We ran DFT (PBEsol) on RbCa4P2As [P4/mmm] (remark: doubtful) and found that its one-third of the trace of the high-frequency dielectric tensor is 6.065 and its n_avg (long-wavelength limit, mean over directions) is 2.463.
We ran DFT (PBEsol) on La2NiGa [Amm2] and found that its volume is 23.9 Å^3/atom.
When trigonal GaSbTeO6 [P312, No. 149] is calculated with MACE-MPA-0 (machine-learned potential), the elastic constant C44 is 15.12 GPa, the Hill-averaged Poisson ratio is 0.316, the longitudinal sound velocity v_l (polycrystalline) is 4.542 km s⁻¹, the aggregate shear-wave velocity V_S is 2.354 km s⁻¹ and the Debye temperature from elastic wave velocities is 315.3 K.
When tetragonal IrCu2Ga [P4/mmm, No. 123] is calculated with HSE06 hybrid DFT, the computed E_g is 0.00 eV.
We ran DFT-LDA on HgHfCl6 [R-3] and found that its direction-averaged hole mass m_h (harmonic mean) is 2.183 m_0.
When monoclinic Zn2CdHgS3Se [Pm, No. 6] is calculated with DFT (PBEsol), the computed E_g is 0.51 eV.
We ran PET-OMat-S (machine-learned potential) on tetragonal TaCu2 [I4/mmm, No. 139] and found that its Hill shear modulus is 54.31 GPa, its E_VRH is 145.7 GPa, its highest Gamma-point phonon wavenumber of the calculated cell is 209.0 cm^-1, its Hill-averaged Poisson ratio is 0.341, its longitudinal sound velocity v_l (polycrystalline) is 4.301 km s⁻¹ and its aggregate shear-wave velocity V_S is 2.113 km s⁻¹.
When tetragonal lithium zinc arsenide [P4/nmm, No. 129] is calculated with HSE06 hybrid DFT, the volume is 17.6 Å^3/atom.
We ran GW (G0W0@r²SCAN) on cubic hydrogen [Pa-3, No. 205] (under 3 GPa pressure) and found that its computed min. direct gap is 14.90 eV. In the lab, H2 (solid, P63/mmc) at ambient pressure shows a band gap of 15.0 eV (solid molecular hydrogen).
We ran DFT (PBEsol) on orthorhombic HfRhNiCu [Pmmm, No. 47] (-1.6% isotropic strain within the (001) plane) and found that its mean density of states in a window of roughly ±0.2 eV centred on E_F is 0.265 states/eV per atom, its ⟨v_F⟩ is 3.013 10⁵ m/s, its ΔE vs. the undeformed cell is 7.006 meV atom⁻¹ and its avg. in-plane stress (+ = tension) is -5.348 GPa.
When tetragonal Y2LuCrO [P4/mmm, No. 123] (under 15 GPa pressure) is calculated with DFT (PBEsol), the mean density of states in a window of roughly ±0.2 eV centred on E_F is 0.829 states/eV per atom, the spin polarisation in the vicinity of the Fermi level is 1.99 % and the maximum site-projected spin moment is 3.302 Bohr magnetons.
We ran PET-MAD-S 1.6+D3(BJ) (machine-learned potential) on triclinic Bi3SbP4S4 [P1, No. 1] and found that its Hill shear modulus is 11.08 GPa, its E_VRH is 27.69 GPa, its highest Gamma-point phonon wavenumber of the calculated cell is 449.1 cm^-1, its SbPS–BiPS mixing energy (P1 endmembers as reference) is -7.023 meV atom⁻¹ and its Hill-averaged Poisson ratio is 0.249.
When TiVAl2 [P4/mmm] is calculated with GAM, the resistivity–mean free path product in the basal plane is 11.14 10⁻¹⁶ Ω m² and the ρ_0λ along c is 10.04 10⁻¹⁶ Ω m².
When orthorhombic LuTiNO2 [I212121, No. 24] is calculated with HISS, the conduction-band effective mass is 0.70 m_0.
When hexagonal VPtGa [P-62m, No. 189] is calculated with LAK, the total magnetic moment per atom is 0.65 μ_B/atom.
When Nb3AsP2 [P-6m2] is calculated with r2SCAN meta-GGA (remark: doubtful), the e-ph resistivity at room temperature (I ∥ ab) is 35.54 μΩ-cm, the phonon-limited resistivity along the c axis at room temperature is 16.24 μΩ-cm, the e-ph coupling constant is 0.094 and the mean free path l_e of conduction electrons at room temperature is 18.88 nm.